DFT results

According to r²SCAN, La₂Au₆Zn (P-3m1, #164) has a formation enthalpy of -0.7 eV atom⁻¹.

At the RPA@r2SCAN level, BiSbAs₂ (R3m, #160) (remark: doubtful: it includes the strain energy of another functional's geometry) shows a formation enthalpy of 0.0 eV atom⁻¹.

According to r2SCAN+D3(BJ), As4Se2S3 (C2/c) (-1.2% uniaxial strain along [100]) has a V/N of 25 Å3/atom.

At the HISS level, Sr₂UCu₂S₅ (C2/m, #12) shows a largest local magnetic moment (spin contribution) of 1.877 μ_B.

According to GGA-PBEsol, Hf₃WO₈ (P-4m2, #115) has a near-Fermi-level density of states (DOS, window half-width ≈ 0.4 eV) of 0.313 states/eV per atom.

According to GGA-PBEsol, Ni₅Ge (Cmmm, #65) has an a of 3.546 Å, a unit cell dimension b of 10.36 Å, a unit-cell edge length c of 3.506 Å, a calculated density of 9.438 g/cc and an average nearest-neighbor distance of 2.455 Å.

At the LDA level, Co₃Ni (I4/mmm, #139) shows a net spin moment of 1.4 Bohr magnetons per atom.

At the PBEsol+DMFT level, Na2VS2F (C2/m) (+1.12% shear strain between [010] and [100]) shows a highest long-lived on-site d-electron moment in the paramagnetic (PM) phase of 1.696 μ_B, a maximum equal-time d-shell moment of 2.295 μ_B and a quasiparticle mass enhancement of 3.180.